Simulation summary

We ran HISS on the (110) facet of tetragonal Hf2Zr3N5 (space group I4/mmm, tetragonal) (9.1 Å thick) (remark: doubtful) and found that its work function is 1.7 eV.
When orthorhombic V6Cr2Mo3In (space group Immm, orthorhombic) is calculated with DFT (LDA), the density of states within about 0.4 eV of the Fermi level is 0.844 states/eV per atom.
When Sn on the Ti site (Sn_Ti) (site 2 of 3) in monoclinic Li2Ti6O13 (space group C2/m, monoclinic) (substituted fraction x = 1/12) is calculated with DFT-r2SCAN, the substitution energy is 5.1 eV.
We ran DFT-PBEsol on Si on the Ge site (Si_Ge) in tetragonal UCu2Ge2 (space group I4/mmm, tetragonal) (substituted fraction x = 1/10) and found that its density of states within about 0.4 eV of the Fermi level is 1.374 states/eV per atom, its spin polarisation near the Fermi level is 72.06 %, its net spin moment of the cell is 12.72 μB and its largest spin moment on one atom is 2.126 μB.
When the (100) facet of orthorhombic UVC2 (space group Pnma, orthorhombic) (5.5 Å thick) is calculated with DFT-r2SCAN, the magnetic moment is 0.6 μB/atom.
We ran DFT-PBEsol on Cs2OsCl6 (space group Fm-3m) and found that its formation energy is -1.3 eV/atom.
When monoclinic Zr2CoRuSi2 (space group C2/m, monoclinic) is calculated with DFT-r2SCAN, the density of states within about 0.4 eV of the Fermi level is 0.528 states/eV per atom and the energy of mixing from ZrCoSi and ZrRuSi in the Cmcm structure is -9.831 meV/atom.
When a (10-10)-oriented film of PrCd2 (ca. 9 Å thick, outermost cadmium exchanged for lead) is calculated with DFT-r2SCAN, the work function is 4.3 eV.